First-principles data

monoclinic Ag3Cu3Sn2 intermetallic [Pm] by PET-OMAD-S (machine-learned potential) → formation energy 0.01 eV/atom